Computed values

[HSE] TaWCo₆ in #25, -1% biaxial strain parallel to (001): net magnetic moment μ = 0.79 μ_B/atom
[BEEF-vdW] Fe₆InGaB in #174, FM: net magnetic moment μ = 1.54 μ_B/atom
[GGA-PBEsol] MgTaCo₂ in #225, in the MgTaIr₂ lattice: net magnetic moment μ = 0.25 μ_B/atom
[DFT-LDA] Fe4CoBi4 in I4/m: net magnetic moment μ = 1.25 μ_B/atom
[PBEsol+SOC] Pt3Ni in P63/mmc, at 8 GPa: net magnetic moment μ = 0.19 μ_B/atom
[GGA-PBEsol] CoNi₅ in #189, +1% biaxial strain parallel to (0001): net magnetic moment μ = 0.83 μ_B/atom
[AM05] InMnGaCl₆ in #149, FM: net magnetic moment μ = 0.56 μ_B/atom
[GGA-PBEsol] ZrNi₄Sb in #216: net magnetic moment μ = 0.16 μ_B/atom